First-principles data

Formula & Case & Functional & Remark & out-of-plane IR intensity per cell [km/mol] \\
\hline
α-cristobalite SiO2(101) with 4.9 single silanols per nm² & band of the symmetric C-H stretch of CH3 bonded to O (one mode per cell) at the reacting site after the step O-HfCl3* + MeOH → O-HfCl2(OMe)* + HCl (earlier: HfCl4 binds at O-H and loses Cl as HCl), 1.6 nm² cell & DFT (PBEsol) & not checked against measurements; the product may have lower forms & 3.4 \\